First-principles data

antipolar orthorhombic (Pbca) Hf0.5Zr0.5O2 with Ti on 3.12% of the cation sites, stress-free, one quasi-random Zr16Hf15TiO64 cell by r2SCAN+rVV10 (remark: not checked against measurements) => energy relative to the polar Pca21 phase -15.6 meV per formula unit
clean (110) surface of tungsten, O atom (bonded to C, and to 2 W of the surface) of intact adsorbed acetic acid, adsorbate coverage of 0.88 per nm² by r2SCAN ΔSCF on r2SCAN+rVV10 geometries (remark: its lab check passed, but had no case like this; at best metastable, as a reacted form is lower) => core-level O 1s binding energy (from the Fermi level, calibrated to one measured line) 531.56 eV
C at the Σ5 (210)[001] symmetric tilt grain boundary of Rh (fcc), interstitial solute, N/A = 3.1 nm⁻² by DFT-r2SCAN => shortest C-Rh distance 2.00 Å, Bader charge of the C solute -0.58 e, expansion normal to the boundary, relative to the clean one 0.15 Å
amorphous Ta$_2$O$_5$ surface bearing 4.7 OH groups per nm², reaction O-H* + Ru(tmm)(CO)3 → O-Ru(CO)3(tmm·H)* (Ru(tmm)(CO)3 = tricarbonyl(trimethylenemethane)ruthenium), 1.27 nm² supercell by HSE06-D3(BJ)//r2SCAN+rVV10 (remark: not checked against measurements; one patch of a glass that a learned potential made; the slab has a lower form) => reaction energy (from the separated reactants to the adsorbed products) -0.97 eV
OH(ads) on θ-phase CuAl$_2$(001), Al termination, surface cell area 1.46 nm² by r2SCAN+rVV10//rev-vdW-DF2 (remark: not checked against measurements; the surface itself rearranges; at best metastable in rev-vdW-DF2; may be far too high, as forms that rebuild the surface were set aside) => mean formation energy per adsorbate (16.4 per nm², against H2O(g) and H2(g)) -1.47 eV
B$_4$C (#8), Si$_\text{i}$ by DD-RSH-CAM (remark: a lower state may be missing; the guest may have taken a host atom's site; this method missed its lab check) => transition level above valence band (+2/0) 0.99 eV, transition level below conduction band (+2/0) 3.03 eV, transition level above valence band (0/-1) 2.25 eV, transition level below conduction band (0/-1) 1.77 eV, transition level above valence band (-1/-2) 2.80 eV, transition level below conduction band (-1/-2) 1.21 eV
(2×2)-O_fcc/Ir(111) at θ_O = 0.25, surface O atom (bonded to 2 Si of the adsorbate; 1.8 Å above the adsorbate-free surface's top heavy atom) beside reacted Si2Cl6 (split into Cl2Si (on Ir and O), Cl3OSi (with O from the slab, on Ir) and Cl (on Ir)), adsorbate coverage of 0.98 per nm² by r2SCAN on r2SCAN+rVV10 geometries (remark: other products may be lower) => Bader charge of O (ground state) -1.62 e, Bader charge of O (with the core hole, counting its charge) -0.94 e
InGaZnO$_4$ in a low-density amorphous state at 4.75 g/cm³, O atom (bonded to 1 Ga and 2 Zn; 3.50 Å from the defect) at an O vacancy holding one H (charge -1; as H on metal; the missing O was bonded to 1 Ga and 2 Zn; nearest metals Ga at 1.8 Å, Zn at 2.3 Å, Zn at 2.7 Å, In at 3.1 Å and Ga at 3.8 Å) by DFT-r2SCAN (remark: not checked against measurements; a learned potential made the glass; metals trap two of the electrons, and in HSE06 such forms are almost never as stable as charge +1; without the cell's charged background, about 0.2 eV higher per unit of positive charge; with the core hole its sign may differ) => initial-state O 1s binding-energy shift (relative to its element's mean in the defect-free film) -0.35 eV, initial-state O 1s binding-energy shift (relative to the same atom without the defect) 0.05 eV
4H-SiC, H$_\text{i}$–As$_\text{Si}$, 4H polytype, charge +1, spin 1/2, on the quasi-cubic site of Si, about Cs symmetry, nucleus: As with 3 C at 1.92 Å, part of the defect and with the most spin by DD-PBE0 on HSE06 geometries (remark: this charge is never the stable one) => quadrupole coupling eQVzz/h of ⁷⁵As 9.11 MHz, net spin on the atom (in its Voronoi cell) 0.359 electrons
monoclinic (P21/c) HfO2 with Gd on 6.25% of the cation sites and compensating vacancies on 1.56% of the O sites, clamped to the polar phase's (111) plane at -1% biaxial strain, in its own lowest orientation, one quasi-random Hf30Gd2O63 cell by DFT-r2SCAN (remark: not checked against measurements; the monoclinic phase is strongly distorted) => mean static permittivity (at fixed strain) 22.6, static permittivity normal to the film (at fixed strain, with its long axis at about 55° to the film's normal, its twofold axis at about 55° to the film's normal and the normal within its acute angle) 21.9, mean optical permittivity 4.50, lowest principal static permittivity (at fixed strain) 16.0, middle principal static permittivity (at fixed strain) 21.7, highest principal static permittivity (at fixed strain) 30.0
low quartz (SiO$_2$), Pt$_\text{Si}$, most stable geometry for each charge state by HSEsol (remark: the spin is unsure; not checked against measurements) => relaxation volume (charge +1, Fermi level at the valence band top) -1.9 Å³, relaxation volume (charge +1, Fermi level at the conduction band bottom) 14.8 Å³
NiSi (#62), platinum atoms randomly occupying nickel lattice sites, Ni-site fraction 12%, overall site fraction 6.2/100 by LDA on PBEsol geometries => density of states at the Fermi level 0.28 states/(eV atom)
bilayer of WSSe (Se-W-S from the bottom) on WSSe (S-W-Se from the bottom) midway between AbA BcB and AbA CaC stacking, anion positions in capital letters, lowest atomic plane first by optB86b-vdW (remark: not checked against measurements; sensitive to the choice of valence shells) => energy relative to AbA BcB stacking 13.89 meV per unit cell, interlayer spacing between the facing atomic planes 3.359 Å
H_i in a-In-Ga-Zn-O (In:Ga:Zn = 5:1:3) by DFT-HSE06 (remark: a learned potential made the glass; not checked against measurements; the RPA puts such levels lower in energy) => standard deviation over samples of the transition level (+1/-1, between each charge's most stable site, counting only the hydride at -1) 0.16 eV
the gas-phase reaction MoCpEt(CO)3 + NH3 → MoEt(NH2)(CO)3 + CpH by r2SCAN-D4//PBE0-D3(BJ) (remark: not checked against measurements) => reaction enthalpy at 298 K 169.4 kJ/mol
F_i in a-In-Ga-Zn-O (In:Ga:Zn = 2:2:1), fluoride site at q = -1, bond lengths F–Zn 1.99 Å, F–In 2.20 and 2.41 Å, Fermi level at the CBM, relative to ½F$_2$ by HSE06 (relaxed in HSE06) (remark: a learned potential made the glass; not checked against measurements; one site in one model) => formation energy (charge -1) -2.82 eV